Calculated properties

1. CoEu₂BaO₅ in Immm: r²SCAN+U interband ε2 at 0.5 eV 9.0, interband ε2 at 0.75 eV 2.5, interband ε2 at 1 eV 2.7, interband ε2 at 1.25 eV 1.7, interband ε2 at 1.5 eV 0.98, interband ε2 at 2 eV 0.73
2. LaSbSe in P4/nmm: r²SCAN+rVV10 interband ε2 at 0.75 eV 0.35
3. V3PtC in R-3m: r²SCAN interband ε2 at 3 eV 21, interband ε2 at 5 eV 10